When a surface Si atom (bonded to 3 Co and 2 Si, and to S of the adsorbate; level with the adsorbate-free surface's top heavy atom) beside intact adsorbed COS on pristine CoSi₂(111) terminated by a complete Si–Co–Si triple layer (coverage 0.91 per nm²) is calculated with r2SCAN on r2SCAN+rVV10 geometries (remark: at best metastable, as a reacted form is lower), the ground-state Bader charge of Si is 0.95 e and the Si Bader charge (core-hole state, incl. hole charge) is -0.06 e. We ran DD-PBE0 on amorphous InGaZnO₄ (quenching rate = 3 K/ps) with one O atom replaced by N (at an O site originally bonded to Ga at 1.85 Å, Zn at 1.96 Å, In at 2.16 Å, In at 2.38 Å) (remark: a learned potential made the glass; not checked against measurements, and a related check on crystals missed; a single hole may be bound too weakly; one site in one model) and found that its U_eff is -0.94 eV. We ran rev-vdW-DF2//r2SCAN+rVV10 on the reaction [C4H10O2Si]H* + HfCp(NMe2)3 → [C4H10O2Si]Hf(C5H5)(NMe2)2* + HNMe2 (HfCp(NMe2)3 = (cyclopentadienyl)tris(dimethylamido)hafnium) at a full inhibitor layer of butyltrihydroxysilane (bound by Si(nBu)(OH)3 + H* → SiC4H11O2* + H2O; 2.8 per nm²) on amorphous SiO₂ with 4.1×10¹⁴ OH/cm² (1.45 nm² cell) (remark: not checked against measurements; one patch of a glass that a learned potential made; the slab has a lower form) and found that its reaction energy to the adsorbed products, relative to the separated reactants is -1.53 eV and its ΔE, separated reactants → separated products is -0.97 eV. We ran rev-vdW-DF2 on Si₂Cl₆* → SiCl₂SiCl₃* + Cl* on Si-precovered Ni/Si-terminated NiSi(111) (2.6 Si/nm²) (1.16 nm² cell) and found that its length of the breaking Si-Cl bond in the transition state is 2.19 Å, its transition-state imaginary-mode wavenumber with immobile slab atoms, sign dropped is 45 cm⁻¹, its net charge on the adsorbate at the saddle point (Bader partitioning) is -0.38 e and its ZPVE correction to the forward barrier height is -0.03 eV. We ran r2SCAN+rVV10 on an inhibitor layer of hexanethiol (bound by HexSH + OH* → C6H13S* + H2O) on amorphous HfO2 with 6.7 OH per nm² (1.19 nm² cell, 0.8 molecules per nm²) (remark: one patch of a glass that a learned potential made) and found that its mean surface-adsorbate S-Hf bond length is 2.69 Å, its average Bader charge on each molecule's largest adsorbed fragment is -0.63 e and its change in surface dipole moment per simulation cell from the uninhibited surface (positive when its positive end faces outward) is -0.07 e Å. When a surface O atom (bonded to 3 Ru, and to Hf of the adsorbate; 0.2 Å above the adsorbate-free surface's top heavy atom) beside reacted HfCp2Me2 (split into C11H13Hf (on O) and CH3 (on Ru)) on (0001) face of ruthenium with 25% of its hcp hollows filled by oxygen in a 2×2 superstructure (coverage 0.99 per nm²) is calculated with r2SCAN ΔSCF on r2SCAN+rVV10 geometries (remark: its lab check passed, but had no case like this; other products may be lower), the binding energy Eb of the oxygen 1s level with respect to the Fermi energy after calibration to one experimental line is 530.63 eV. When an N dangling bond (backed by two Ga and one Al) with O in place of the N near the interface of SiO2 on the polar faces of Al0.25Ga0.75N (1.1 Å into the Al0.25Ga0.75N from interface 2, the N face, (000-1), of Al0.25Ga0.75N against SiO2) is calculated with HSE06 (remark: one site in one model; not checked against measurements), the passivation reaction energy (negative if exothermic) exchanging atoms with O2 molecules and N2 molecules (Fermi level at mid-gap of Al0.25Ga0.75N) is -4.48 eV. We ran HSE06 on a defect pair of a substitutional Zn dopant and a substitutional C dopant in diamond cubic Si [#227] (charge 0, spin 1, about C3v symmetry, nucleus: Si with 4 Si at 2.36 to 2.37 Å, 3.85 Å from the atom with the most spin, mean of 3 alike) (remark: the isotropic part lacks core polarization) and found that its ²⁹Si Fermi contact term is -4.34 MHz and its silicon-29 dipolar hyperfine coupling constant (A∥ − A_iso)/2 is -1.65 MHz. We ran r²SCAN on an interstitial N atom in titanium silicide (TiSi₂) [#70] (most stable site, N next to 2 Si and 1 Ti) and found that its d_min(N-Si) is 1.74 Å, its d_min(N-Ti) is 1.89 Å and its d(N–nearest ideal Si site) is 1.45 Å.